Simulation summary

Formula; System; Functional; Remark; Minimum interfacial Mo-N distance [Å]; Minimum interfacial Mo-Ti distance [Å]
coincidence interface of Mo(110) with TiN(001); 12:10 supercell match, relative rotation 26.2°, with the strain (-1.9% and -4.1%) applied to TiN; DFT-r2SCAN; "an idealized interface; the partner is strained, as a thick film wouldn't be"; 2.19; 2.70